Calculated properties

Formula, Space group, System, Functional, Remark, Result
titanium technetium silicide (Ti2TcSi6), C222, (131) face, "BEEF-vdW, on RPBE's structures", -, energy of adsorption Ead of hydrogen at the BEEF-vdW level -0.15 eV; energy of adsorption Ead of sulfur at the BEEF-vdW level -2.28 eV; hydrogen adsorption energy minus sulfur adsorption energy with the BEEF-vdW functional 2.13 eV
I6NbO4Pr3, P63/m, -, r2SCAN+rVV10, -, ΔHf -2.38 eV atom⁻¹
CGa3GeN3(010), Pm, -, r2SCAN, -, surface energy γ 2.15 J m-2
lanthanum zirconium nitride (La5Zr3N8), R-3m, -, r2SCAN, -, modulus of rigidity (G) 100 GPa; Young's modulus E 252 GPa
niobium molybdenum oxide (Nb2MoO8), P1, -, r2SCAN+rVV10, -, electron effective mass m* 1.37 m0
lanthanum zirconium oxide, Fd-3m, neutral O vacancy, r2SCAN, -, change in net magnetic moment per vacancy 0.00 μB
zinc aluminum sulfide(101), I-4, -, r2SCAN, may be polar, surface energy γ 0.65 J m-2
antiperovskite NPr3Sn, -, -, r2SCAN, -, ΔHf -1.06 eV atom⁻¹
O4SbSc, Cmmm, -, r2SCAN+rVV10, -, modulus of rigidity (G) 100 GPa; Young's modulus E 257 GPa
lanthanum nickel silicide (LaNi6Si4), P-6m2, "(30-31) face, no spin", r2SCAN, -, surface energy γ 1.62 J m-2
BaTl8 intermetallic, I4/mmm, (310) face, r2SCAN+rVV10, -, surface energy γ 0.55 J m-2
Li4MgHg intermetallic, P21/m, (100) face, r2SCAN, -, surface energy γ 0.65 J m-2
BCu2GaO5, P21/c, -, r2SCAN, -, ΔHf -1.57 eV atom⁻¹
yttrium indium telluride (YInTe3), C2/m, "(100) face, slab: large", the study of adsorption in HSE06 (starting from r2SCAN+rVV10's structures), -, adsorption energy E_ads of CO calculated with the HSE06 hybrid functional -0.51 eV
sulvanite-type Cu3TaS4, P-43m, -, HSEsol, -, ΔHf -0.75 eV atom⁻¹
zirconium cadmium oxide (Zr4Cd2O), C2/m, -, r2SCAN, -, modulus of rigidity (G) 47 GPa; Young's modulus E 125 GPa
Hf2Cr2C3, C2/m, -, r2SCAN, -, maximum on-site magnetic moment 1.23 μB; magnetisation μ0M 0.00 T; abs((N_↑ − N_↓)/(N_↑ + N_↓)) at EF 0.00 %; energy of the lowest non-ferromagnetic order relative to the ferromagnetic state -31 meV per magnetic atom
B6Co21Sb2, Fm-3m, -, r2SCAN, -, maximum on-site magnetic moment 2.11 μB; magnetisation μ0M 1.00 T; abs((N_↑ − N_↓)/(N_↑ + N_↓)) at EF 40 %; energy of the lowest non-ferromagnetic order relative to the ferromagnetic state 24 meV per magnetic atom
LuFe4Ge2, Pnnm, (110) surface, r2SCAN, -, O adsorption energy (r2SCAN) -1.92 eV
sodium dysprosium sulfide (NaDyS2), R-3m, -, r2SCAN+rVV10, -, ΔHf -2.16 eV atom⁻¹
LT-zirconium(IV) molybdate, -, -, r2SCAN, -, separation between the STH level and the top of the valence band 2.79 eV; stabilisation energy of the self-trapped hole relative to the delocalised hole 0.96 eV; O-centered hole polaron level depth 2.79 eV
Ti2CN, R-3m, (10-14) surface, RPBE, "on (10−14), O next to Ti, H to C and Ti", "RPBE activation energy for H2O dissociation from the gas phase 0.22 eV; ΔE‡(H2O* dissociation, RPBE) 0.51 eV; RPBE transition-state energy for H2O dissociation 0.221 eV"
Mn2Fe3Ga3 intermetallic, Pmmm, (001) face, RPBE, -, energy of hydrogen adsorption with the revised Perdew–Burke–Ernzerhof (RPBE) functional 0.07 eV; energy of nitrogen adsorption with the revised Perdew–Burke–Ernzerhof (RPBE) functional 0.14 eV; DFT-RPBE ΔΔE_ads(H − N) -0.06 eV
CoAl2, Fm-3m, -, r2SCAN, -, modulus of rigidity (G) 55 GPa; Young's modulus E 145 GPa